Task: estimate the r²SCAN result for NiFeLa (space group Imma).
Answer: C11 143 GPa, C12 62.1 GPa, C13 75.9 GPa, C22 132 GPa, C23 48.8 GPa and C33 134 GPa

Q: What does r²SCAN give for SmCoSi2 (space group Cmcm)?
A: The heat of formation is -0.7 eV per atom.

Q: What does r²SCAN give for TaNb14Rh (space group P4/mmm)?
A: The free-carrier plasma energy without interband screening is 6.80 eV, the first (lowest) plasmon energy is 10.54 eV, the −ε′/ε″ (633 nm) is 0.31, the opaque-surface solar absorptance α_sol is 31 %, the visible light transmittance of a 10 nm film is 18 % and the hyperbolic window width is 0.00 eV.

Q: What does r²SCAN give for PdIrSb (space group P2₁/m)?
A: The average imaginary part of the interband relative permittivity (800–2500 nm) is 26.

Q: What does r²SCAN+U give for Ni₂CuGeO₆ (space group R3)?
A: The magnetization M is 0.1 μ_B/atom.

Task: estimate the r²SCAN result for Sr2InZrO6 (space group P21/c).
Answer: C11 204 GPa, C12 109 GPa, C13 93.4 GPa, C22 199 GPa, C23 82.2 GPa and C33 223 GPa

Task: estimate the r²SCAN result for La5Co2Sn (space group I4/mcm).
Answer: DOS at EF with SOC 0.64 per eV per atom

Task: estimate the r²SCAN result for Mg₆Y₅Ca (space group Immm).
Answer: C11 88.6 GPa, C12 32.8 GPa, C13 1.5 GPa, C22 56.8 GPa, C23 34.7 GPa and C33 85.9 GPa

Task: estimate the r²SCAN result for Mo₂Cs₃O₆F₃ (space group P6₃/mmc).
Answer: energy separation ΔE to the next valence band 0.00 eV

Task: estimate the r²SCAN+rVV10 result for Ga₃Ag₃SiSe₈ (space group P4̄).
Answer: effective mass of electrons in the (001) plane 0.16 m₀ and conduction-band effective mass along c 0.20 m₀

Q: What does HSE06 give for Ta₄FeNiO₁₂ (space group Cmmm)?
A: The calculated Eg (with SOC) is 2.51 eV.

Q: What does r²SCAN give for CdMgPbO₄ (space group Imma)?
A: The oxygen 2p occupation number per atom is 5.1 and the mean energy of the filled oxygen 2p states measured from the valence band edge is -1.66 eV.